{"compound": "Fe₃Co₂Al₈", "space_group": "I-43m", "method": "PBE", "maximum local spin moment [μB]": 1.780}
{"compound": "LiNd₂AgAs₄", "space_group": "P-4m2", "method": "PBE", "maximum local spin moment [μB]": 2.907}
{"compound": "PbBVO₅", "space_group": "P3₁", "method": "r2SCAN", "maximum local spin moment [μB]": 0.000}
{"compound": "Co₂WMoO₈", "space_group": "P2", "method": "HSE06", "maximum local spin moment [μB]": 2.716}
{"compound": "chromium germanium telluride (CrGeTe₃)", "system": "2D sheet, +2.4% equibiaxial in-plane strain", "method": "LDA", "maximum local spin moment [μB]": 3.271}
{"compound": "NiNb2O6", "space_group": "P-1", "method": "vdW-DF-C09", "maximum local spin moment [μB]": 1.501}
{"compound": "Cs₃FeF₆", "space_group": "Fm-3m", "method": "WC", "maximum local spin moment [μB]": 4.176}
{"compound": "MoNi2P12", "space_group": "C2/c", "method": "PBE", "maximum local spin moment [μB]": 0.000}